{"compound": "reaction of TaO(OH)2–OTaO(OH)2 (model compound for Ta2O5) with HF and the H3O⁺ ion that cleaves the Ta–O linkage in water", "system": "reactants plus 3 explicit H2O, preformed etchant complex conc. 1 M, incoming group attaches to the metal first", "method": "ωB97M-V/C-PCM//B3LYP-D4", "remark": "this method missed its lab check; includes the metal's uptake of water; the metal may hold too few waters; forms with a further bridge, which can be much lower, were left out", "G_rel of the reactant complex (RC) at 25 °C, with the infinitely separated reactants set to zero [kJ/mol]": -160.1}
{"compound": "Mg-Ge codoped zincblende AlN with 16.7% and 16.7% of the cations replaced, respectively", "system": "cell and ions relaxed to zero stress, single Al32Mg8Ge8N48 SQS cell", "method": "PBEsol", "remark": "not checked against measurements", "a-axis length [angstrom]": 4.437}
{"compound": "tetragonal TiSrO3", "space_group": "I4/mcm", "system": "substitutional vanadium on the Ti site, spin-1 center in the -1 charge state, symmetry close to C1", "method": "PBEsol on HSE06 geometries", "remark": "some of the distortion may be the host's own", "total spin-up minus spin-down population of the O atoms [electrons]": 0.10, "total spin-up minus spin-down population of the Sr atoms [electrons]": 0.02, "total spin-up minus spin-down population of the Ti atoms [electrons]": 0.52, "total spin-up minus spin-down population of the V atoms [electrons]": 1.36}
{"compound": "AlV2C", "space_group": "P6_3/mmc", "system": "B interstitial (B_i), in 1 bar B2H6 + 1 bar H2, provided no compound precipitates", "method": "r2SCAN+rVV10 on rescaled r2SCAN geometries", "remark": "not checked against measurements", "log₁₀ solubility of B (B/host atomic ratio) at 100 °C": -16.8, "log₁₀ solubility of B (B/host atomic ratio) at 400 °C": -7.0, "log₁₀ solubility of B (B/host atomic ratio) at 800 °C": -2.3}
{"compound": "β-Si3N4", "space_group": "P63/m", "system": "Hf on Si's site next to P on Si's site, charge 0, spin 1/2, about C1 symmetry", "method": "r2SCAN on HSE06 geometries", "remark": "this charge is never the stable one", "total spin-up minus spin-down population of the Hf atoms [electrons]": 0.36, "total spin-up minus spin-down population of the N atoms [electrons]": 0.31, "total spin-up minus spin-down population of the P atoms [electrons]": 0.03, "total spin-up minus spin-down population of the Si atoms [electrons]": 0.30}
{"compound": "ordered Ga0.5Al0.5Sb", "space_group": "P-4m2", "system": "Mn interstitial (Mn_i), alloy with an ordered atomic arrangement", "method": "DD-RSH-CAM", "nearest-neighbor Mn-Ga distance (charge state +2) [angstrom]": 2.80, "nearest-neighbor Mn-Ga distance (charge state +1) [angstrom]": 2.80}
{"compound": "alpha-quartz SiO2", "system": "Cu–Sn complex (Cu_i–Sn_Si), charge 0, spin 1/2, about C1 symmetry, nucleus: O with 2 Si at 1.61 to 1.62 Å, 3.2 Å from the atom with the most spin", "method": "PBEsol on HSE06 geometries", "remark": "this charge is never the stable one", "isotropic ¹⁷O HFCC [MHz]": -31.3, "¹⁷O anisotropic HFCC A_aniso (A∥ = A_iso + 2A_aniso) [MHz]": -3.29, "¹⁷O NQCC [MHz]": -5.30, "integrated spin magnetization in the atom's Voronoi volume [electrons]": 0.052}
{"compound": "HfN", "space_group": "Fm-3m", "system": "Ge interstitial (Ge_i)", "method": "optB86b-vdW on r2SCAN geometries", "remark": "not checked against measurements; it pushes an atom of N off its site", "dissolution energy of Ge, referenced to bulk Ge [eV]": 8.56}
{"compound": "amorphous Ga-Zn oxide (Ga:Zn = 2:1)", "system": "Ga atom (bonded to 4 O at 1.82 to 1.90 Å), defect-free, quenched sample 8", "method": "HSE06 on r2SCAN geometries", "remark": "such values missed their lab check; a learned potential made the glass", "nuclear quadrupole coupling constant C_Q of ⁷¹Ga [MHz]": 15.2}
{"compound": "a-InGaZnO (In:Ga:Zn = 2:3:1)", "system": "O atom (neighbours In at 2.08 Å (which has 5 O), In at 2.08 Å (6 O), Zn at 2.15 Å (5 O), In at 2.50 Å (5 O); 3.76 Å from the defect) at an O vacancy (charge 0; the missing O was bonded to 3 In and 1 Ga; nearest metals In at 1.7 Å, In at 2.3 Å, Ga at 2.5 Å, Ga at 2.8 Å and In at 2.8 Å), 1 eV line broadening, absolute energy scale set by the measured peak of ZnO", "method": "r2SCAN with a full core hole", "remark": "not checked against measurements; a learned potential made the glass", "O K-edge absorption cross section at the 1st of 2 peaks [Mb]": 0.68, "maximum cross-section σ_max of O K-edge absorption peak 2 of 2 [Mb]": 0.78}
{"compound": "bare CoSi2(111), ending in a Si-Co-Si trilayer", "system": "surface Si atom (bonded to 3 Co and 2 Si, and to Br and Ti of the adsorbate; 0.1 Å below the adsorbate-free surface's top heavy atom) beside reacted TiBr4 (split into Br3Ti (on Co and Si) and Br (on Co and Si)), coverage 0.91 per nm²", "method": "r2SCAN on r2SCAN+rVV10 geometries", "remark": "other products may be lower", "initial-state Bader charge of Si (no core hole) [e]": 0.66, "net Bader charge of the core-ionized silicon atom, core-hole charge included [e]": -0.29}
{"compound": "an N vacancy with added H near the interface of Si3N4 on the polar faces of GaN", "system": "6.0 Å into the GaN from interface 2, the N face, (000-1), of GaN against Si3N4", "method": "HSE06", "remark": "one site in one model; one charge is only metastable; this method missed its lab check", "trap energy E_T − E_V for the 0/-1 transition, with respect to the GaN valence band [eV]": 3.70}
{"compound": "(CH3)2NNH2(a) → N(CH3)2(a) + NH2(a) on chlorine-precovered molybdenum (110) at 8.0 Cl nm⁻²", "system": "periodic surface cell of 1.12 square nanometres", "method": "r2SCAN+rVV10//rev-vdW-DF2", "remark": "the same calculation in rev-vdW-DF2 missed its lab check on clean surfaces' barriers; the barrier may be too high, as the path starts above the reactants' lowest state; the layer rearranges into a higher form than its reference, and a lower one may exist", "E_TS relative to the gas-phase reactant [eV]": 0.31, "transition-state destabilization relative to the clean surface, both energies referenced to the gas (positive = less stable) [eV]": 1.83}
{"compound": "rutile SnO2", "space_group": "P4_2/mnm", "system": "Zn–Al complex (Zn_Sn–Al_Sn), charge -2, spin 1/2, about Cs symmetry, nucleus: Sn with 6 O at 2.02 to 2.09 Å, 4.8 Å from the atom with the most spin", "method": "HSE06", "remark": "the isotropic part lacks core polarization", "A(¹¹⁹Sn) principal value (smallest in magnitude) [MHz]": 15.8, "intermediate-magnitude principal value of the ¹¹⁹Sn hyperfine tensor [MHz]": 15.8, "largest-magnitude principal value of the ¹¹⁹Sn hyperfine tensor [MHz]": 17.1}
{"compound": "short-circuited capacitor of monoclinic P21/c HfO2 (001) between O-terminated IrO2(100) electrodes", "system": "8 cation planes thick, clamped to the polar phase's lattice, twofold axis a along the polar phase's long axis, rutile IrO2 strained to fit the film, abrupt single-domain model", "method": "PBEsol on r2SCAN+rVV10 geometries", "remark": "not checked against measurements; the electrode is strained by up to 5.1%; an electrode reconstructed", "strength of the electric field in the film perpendicular to its plane [MV/cm]": 1.5}
{"compound": "iron atom replacing tellurium in a free-standing 2H-MoTe2 monolayer", "method": "HSE06", "remark": "a hybrid suits the metal reservoir poorly; a lower bound, as the guest's own compounds aren't counted; not checked against measurements", "E_form of the neutral defect, Mo-rich, Fe reference: bcc bulk [eV]": 2.15, "E_form of the neutral defect, Te-rich, Fe reference: bcc bulk [eV]": 2.65}
{"compound": "a-InGaZnO (In:Ga:Zn = 3:1:1)", "system": "Zn atom (neighbours O at 1.85, 1.86, 2.06 and 2.41 Å; nearest metal In at 2.87 Å; 2.63 Å from the defect) at an O vacancy (charge +2; the missing O was bonded to 2 In and 2 Zn; nearest metals Zn at 2.2 Å, In at 2.5 Å, Zn at 2.6 Å, In at 2.7 Å and Zn at 3.6 Å)", "method": "LAK on r2SCAN geometries", "remark": "such values missed their lab check; a learned potential made the glass; the sign means little, as η is near 1", "⁶⁷Zn quadrupole coupling constant (C_Q) [MHz]": -45.4, "asymmetry parameter η of the electric field gradient tensor": 0.99}
{"compound": "initially unpassivated silver (111) surface with fluorine adsorbed to an areal density of 10.4 atoms/nm²", "system": "in-plane supercell area: 0.86 nm2", "method": "r2SCAN+rVV10", "remark": "a rebuilt layer, which a real surface needn't reach", "pre-modification mean Bader charge of surface Ag that becomes bonded to 1 added F [e]": 0.00, "mean net atomic charge (Bader) after modification, surface Ag with 1 added F neighbours [e]": 0.21, "initial mean bond distance to back-bonded Ag neighbours, intact bonds, for surface Ag that takes up 1 added F [angstrom]": 2.880, "average backbond length to Ag after the modification for surface Ag bound to 1 of the added F (intact backbonds only) [angstrom]": 2.877}
{"compound": "sinoite (Si2N2O)", "system": "substitutional Sb on the Si site (Sb_Si), total magnetic moment 0 μB for q = -1 and 1 μB for q = -2", "method": "HSE06 + one-dimensional multiphonon theory", "remark": "one charge is never the lowest (negative U); the same atoms are lower as another defect; depends on where the coupling is taken; such values missed their lab check badly, and real capture can be far faster", "direct multiphonon electron capture cross-section at room temperature, charge state -1 [cm²]": 7.8e-21, "direct multiphonon electron capture cross-section at 150 K, charge state -1 [cm²]": 1.6e-23, "direct multiphonon electron capture cross-section at 450 K, charge state -1 [cm²]": 1.1e-19, "C_n (300 K, direct multiphonon capture, defect charge q = -1 before capture) [cm³/s]": 1.3e-13, "local Arrhenius activation energy of the electron-capture cross-section σ_n at about 300 K, trap charge -1 before capture [eV]": 0.19}
{"compound": "the reaction Ti(CH3)2Cp2* → Ti(cyclo[CCHCHCHCH])(CH3)2(Cp)* + H* on Si/Ti-terminated C54-TiSi2(131) (axes a < b < c)", "method": "harmonic transition-state theory on optB88-vdW//rev-vdW-DF2", "remark": "the same calculation in rev-vdW-DF2 missed its lab check on barriers; an adsorbate's ring lies on the surface, and has nearly left its metal", "log10(k_rev/s⁻¹) at 300 °C, per site at unit coverages": 5.8}
{"compound": "F migration toward the surface in the Mo/Si-terminated tetragonal MoSi2(110) slab", "system": "1.9 F atoms/nm² coverage, out of the favoured site 2.15 to 4.3 Å below the surface into the favoured surface site", "method": "rev-vdW-DF2", "remark": "not checked against measurements; metastable, as a structure with a displaced host atom lies over 1 eV lower; the saddle leads to a state with a displaced host atom; not the effective barrier, as the route passes a lower minimum that would trap the atom", "saddle-point energy relative to the initial site, ZPE not included [eV]": 0.01}
{"compound": "bare rutile TiO2(110)", "system": "ordered monolayer of the thiol C11H25NS (R-SH → RS* + H*, R = 11-aminoundecyl, H* on a surface anion), 2.61 molecules per nm², 1 per cell", "method": "rev-vdW-DF2", "remark": "not checked against measurements; sensitive to the slab's thickness", "per-molecule reaction energy ΔE_r (from the uncoated surface and gaseous reactant, ΔE_r < 0 favorable) [eV]": -1.80, "areal reaction energy ΔE/A (uncoated surface and gas as reference, ΔE < 0 favorable) [eV/nm²]": -4.7}
{"compound": "CuAu-I ordered In0.5Ga0.5As", "space_group": "P-4m2", "system": "substitutional Sb on the Ga site (Sb_Ga), total magnetic moment 0 μB for q = +2 and 1 μB for q = +1", "method": "DD-r2SCAN + one-dimensional multiphonon theory with HSE06 coupling", "remark": "other routes probably dominate; such values missed their lab check badly, and real capture can be far faster", "hole capture cross section by direct multiphonon emission at room temperature for the defect in charge state +1 [cm²]": 2.7e-18}
{"compound": "V_O + 2 H near the a-HfO2/a-InGa3Zn2O8 interface", "system": "at a depth of 0.7 Å in amorphous InGa3Zn2O8 from interface 1", "method": "HSE06", "remark": "one site in one model; not checked against measurements", "energy released on binding 2 free H atoms at constant charge 0 [eV]": 3.81}
{"compound": "aqueous [Mg(SO4)(OH)(H2O)4]⁻", "system": "octahedral, singlet, ligand bound by 1 sulfuryl O; ligand, in any protonation state: sulfate", "method": "B3LYP-D4/C-PCM with no outer waters", "highest vibrational wavenumber in the harmonic approximation [cm⁻¹]": 3844}
{"compound": "beta-Ga2O3", "space_group": "C2/m", "system": "substitutional vanadium on the Ga site, q = +2 defects on Ga(oct) sites at 1E20/cm³, excl. free-carrier scattering", "method": "r2SCAN + T-matrix and Boltzmann transport", "remark": "this method missed its lab check on dopants that give free carriers; the defect's scattering is probably a little low; the change in the bonds probably reaches beyond the atoms calculated; the longest shear waves are probably too slow", "average phonon-defect scattering rate at 1 THz [ns⁻¹]": 0.85}
{"compound": "outward hopping of N atoms at the stepped (211) facet of Rh", "system": "N coverage 9.9 nm⁻² (7 per cell), least strongly bound atom, lowest-energy site at depth 2.15–4.3 Å → lowest-energy subsurface site at depth ≤ 2.15 Å, others stay on the surface", "method": "BEEF-vdW + harmonic transition-state theory on rescaled rev-vdW-DF2 geometries and vibrations", "remark": "not checked against measurements; metastable, as a structure with another adatom moved lies lower; a whole plane shifted sideways, so it may depend on the slab's size", "log₁₀(k/s⁻¹) at 200 °C": 4.1, "log₁₀(k/s⁻¹) at 300 °C": 5.7, "log₁₀(k/s⁻¹) at 400 °C": 6.8}
{"compound": "wurtzite AlN", "space_group": "P6_3mc", "system": "substitutional Co on the Al site (Co_Al), charge -2, spin 1, about C1 symmetry, nucleus: Al with 4 N at 1.88 to 1.89 Å, 5.02 Å from the atom with the most spin", "method": "PBEsol on HSE06 geometries", "quadrupole coupling constant C_Q(²⁷Al) [MHz]": -0.35, "integrated spin magnetization in the atom's Voronoi volume [electrons]": 0.003}
{"compound": "gas-phase oxidative addition Mo(EtCp)2 + CH3OH → MoH(CH3O)(EtCp)2", "method": "PW6B95-D3(BJ)//ωB97X-D3(BJ)", "remark": "the same calculation in ωB97M-V missed its lab check on activation energies", "298 K activation enthalpy for the triplet channel measured from the separated-reactant asymptote [kJ/mol]": 120.0}
{"compound": "wurtzite ZnO", "space_group": "P63mc", "system": "Li on Zn's site next to a vacancy of O, charge 0, spin 1/2, about Cs symmetry, nucleus: O with 4 Zn at 1.95 to 1.99 Å, 1.95 Å from the atom with the most spin, mean of 2 alike", "method": "PBEsol on HSE06 geometries", "remark": "this charge is never the stable one", "isotropic ¹⁷O HFCC [MHz]": -18.3, "¹⁷O anisotropic HFCC A_aniso (A∥ = A_iso + 2A_aniso) [MHz]": -3.31, "¹⁷O NQCC [MHz]": -0.93, "integrated spin magnetization in the atom's Voronoi volume [electrons]": 0.024}
{"compound": "P-4m2 Si3Ge with 3.8×10²⁰ Pb atoms/cm³ occupying 1.04% of the Si positions", "system": "ordered alloy, periodic neutral dopants, site beside 2 Si and 2 Ge, undoped r2SCAN lattice, site symmetry mm2, no SOC", "method": "TASK on r2SCAN geometries", "remark": "the same calculation in HSE06 missed its lab check; another form is close in energy, and other methods may prefer it", "computed Δ(E_C − E_V) on doping for the host-like band edges [eV]": -0.034}
{"compound": "HMe-amd adsorbed on Ni/Si-terminated NiSi(010) (axes b < a < c)", "system": "HMe-amd: N,N'-dimethylacetamidine", "method": "detailed balance with unit sticking on rev-vdW-DF2", "remark": "this method missed its lab check on binding energies", "log10 of the desorption rate constant in s⁻¹ at 200 °C": -4.1, "log10 of the desorption rate constant in s⁻¹ at 300 °C": 0.1, "log10 of the desorption rate constant in s⁻¹ at 400 °C": 3.0}